First-principles data

Within r2SCAN+rVV10, the etch step (*Si)2(*SiF)SiF + F2(g) → (*Si)(*SiF)SiF2 + *SiF (F2 breaking the Si-Si back bond; biaxially strained by -2%) on (2×1)-reconstructed Si(100) surface with each dimer atom capped by a single F (A_cell = 1.14 nm²) is found to have a change in outward dipole moment per cell after the reaction step and removal of any gaseous product, relative to the surface before the step of -0.05 e Å.

The etch step (*O)SiF3 + *Si-F → *O-*Si + SiF4(g) (SiF4 leaving, with a neighbour's F; once the site has reacted with 2 HF) on a-SiO2 with a surface fluorine concentration of 4.1 at./nm² (Si site with initial Si-F bond lengths of 1.56, 1.57 and 1.57 Å and Si-O of 1.60 Å, cleavage of the 1.60 Å bond, 1.45 nm² surface cell) was studied in r2SCAN+rVV10 (remark: one patch of a glass that a learned potential made; one site of one small amorphous model; the surface is metastable, as it has a lower form), where its change in outward dipole moment per cell from the initial surface to the transition state equals -0.13 e Å and its change in outward dipole moment per cell after the reaction step and removal of any gaseous product, relative to the surface before the step equals 0.04 e Å.

Within r2SCAN+rVV10, the etch step (*Ge)2GeF2 + H2O(g) → (*Ge)GeF2(OH) + *GeH (H2O breaking the Ge-Ge back bond; once the site has reacted with 1 HF) on (111) surface of germanium with every outermost atom terminated by a single hydrogen atom (A_cell = 1.25 nm²) is found to have a change in outward dipole moment per cell from the initial surface to the transition state of 0.19 e Å, a transition-state Hirshfeld charge of the reacting oxygen atom of -0.18 e, a transition-state Hirshfeld charge of the reacting hydrogen atom of 0.03 e and a change Δp in the outward component of the cell's electric dipole moment from the starting surface to the final state with products adsorbed of 0.10 e Å.

Within r2SCAN+rVV10, the etch step (*NH)(*O)Si(OH)2 + H2O(g) → (*NH)Si(OH)3 + *OH (H2O breaking the Si-O back bond; once the site has reacted with 1 H2O) on amorphous Si2N2O with surface concentrations [NH2] = 1.7 nm⁻², [OH] = 3.4 nm⁻² and [NH] = 3.4 nm⁻² (Si site with initial Si-O bond lengths of 1.62, 1.63 and 1.66 Å and Si-N of 1.71 Å, cleavage of the 1.66 Å bond, 1.18 nm² surface cell) (remark: its edge-sharing tetrahedra may be unusually reactive; one patch of a glass that a learned potential made; one site of one small amorphous model; the surface is metastable, as it has a lower form) is found to have a change Δp in the outward component of the cell's electric dipole moment from the starting surface to the final state with products adsorbed of 0.01 e Å.

Within r2SCAN+rVV10, the reaction N-AlMeCl* + NH2 → N-AlCl(NH2)* + Me (ligand's substitution by a radical; following N-H* + AlMe2Cl → N-AlMeCl* + CH4; the grafted Al is bonded to one N and one NH2 of the surface) on (10-10) face of AlN with all outermost Al singly NH2-terminated and all outermost N singly H-terminated (A_cell = 0.93 nm²) is found to have a change in outward dipole moment per cell from the pre-reaction to the post-reaction surface (any gaseous product removed) of -0.03 e Å.

Within r2SCAN+rVV10, the reaction N2H4 → NHNH2* + H* (dissociative adsorption) on bare monoclinic HfO2(-111) (1.31 nm² cell) is found to have a surface-normal dipole change per cell (outward positive), from the surface before the step to the adsorbed products of 0.44 e Å.

The reaction SiH2(NEt2)2 → SiH2(NEt2)* + NEt2* (dissociative adsorption) on bare α-Al2O3(0001) (1.37 nm² cell) was studied in r2SCAN+rVV10 (remark: the saddle may be that of another motion), where its change in outward dipole moment per cell from the initial surface to the transition state equals -0.25 e Å.

The etch step (*N)ZrF3 + HCl(g) → *NH + ZrClF3(g) (HCl breaking the last Zr-N back bond; once the site has reacted with 2 HF; Zr in place of the reacting Si atom; the site also has a dative bond to *NH2) on β-Si3N4(0001) with 6.0 × 10¹⁴ NH2/cm² and 6.0 × 10¹⁴ NH/cm² (A_cell = 1.50 nm²) was studied in r2SCAN+rVV10, where its change in outward dipole moment per cell after the reaction step and removal of any gaseous product, relative to the surface before the step equals 0.67 e Å.

Within r2SCAN+rVV10, the etch step (*Ge)(*Si)(*SiH)Ge(OH) + H2O(g) + H2O(g) → (*Si)(*SiH)Ge(OH)2 + *GeH + H2O(g) (H2O breaking the Ge-Ge back bond, with a second H2O as the proton's relay) on dimerized Si0.5Ge0.5(100)-(2×1) with all dimer atoms singly capped by hydrogen (reactive Ge (initial bond lengths to O, Si, Si, Ge of 1.81, 2.40, 2.47, 2.45 Å), scission of the 2.45 Å bond, 1.22 nm² supercell) (remark: one random arrangement of the alloy) is found to have a change in outward dipole moment per cell from the initial surface to the transition state of 0.13 e Å and a change in outward dipole moment per cell after the reaction step and removal of any gaseous product, relative to the surface before the step of -0.07 e Å.

The reaction As(CH3)3(g) → As(CH3)2* + CH3* (dissociative adsorption; As(CH3)2 goes to the As atom and CH3 to the Al atom) at two bonded surface atoms (bare Al and bare As) on clean AlAs(110) (1.36 nm² cell) was studied in r2SCAN+rVV10, where its change in outward dipole moment per cell from the initial surface to the transition state equals 0.82 e Å and its surface-normal dipole change per cell (outward positive), from the surface before the step to the adsorbed products equals 0.23 e Å.

The etch step PF3(g) → F (on 1 Ge) + PF2 (on 1 O) (PF3 breaking its P-F bond) on bare rutile GeO2(110) (1.07 nm² cell) was studied in r2SCAN+rVV10 (remark: sensitive to the slab's thickness), where its change Δp in the outward component of the cell's electric dipole moment from the starting surface to the final state with products adsorbed equals 0.01 e Å.

The etch step *InCl + HCl(g) → *InCl-Cl + H (on 1 O) (HCl splitting its H-Cl bond; once the site has reacted with 1 HCl) on pristine amorphous InGaZnO4 (initial-state bond distances from one In at the site to O: 1.96, 2.01, 2.13 and 2.22 Å, surface cell of 1.16 nm²) was studied in r2SCAN+rVV10 (remark: one patch of a glass that a learned potential made; the reference surface relaxed to a lower form; the saddle may be that of another motion; the site starts with other ligands than the equation's), where its change in outward dipole moment per cell from the initial surface to the transition state equals 0.36 e Å.

Within r2SCAN+rVV10, the etch step (*C)2(*CF)CF + HF(g) → (*C)(*CF)CF2 + *CH (HF breaking the C-C back bond) on C(100)-(2×1) diamond surface bearing two F per surface dimer, one on each atom (A_cell = 1.01 nm²) is found to have a change in outward dipole moment per cell from the initial surface to the transition state of -0.03 e Å and a change Δp in the outward component of the cell's electric dipole moment from the starting surface to the final state with products adsorbed of 0.08 e Å.